DFT results

With PBEsol, we obtain for one excess Si atom in Ni2Al3 (No. 164) (occupying an Al site after displacing its Al atom) (remark: not checked against measurements) a formation energy relative to that of Si's most stable site (extreme Ni-rich limit, where a native defect costs no energy) of 0.97 eV, a formation energy relative to that of Si's most stable site (extreme Al-rich limit, where a native defect costs no energy) of 0.39 eV and a formation energy relative to that of Si's most stable site (chemical potentials midway between their two extremes) of 0.66 eV.